Computed values

1. antipolar orthorhombic (Pbca) ZrO2 with La on 3.12% of the cation sites, Sc on 3.12% of the cation sites and compensating vacancies on 1.56% of the O sites, stress-free, one quasi-random Zr30LaScO63 cell: r2SCAN+rVV10 mean Bader charge of La 2.12 e, mean Bader charge of Zr 2.69 e, mean Bader charge of Sc 2.14 e, mean Bader charge of O -1.35 e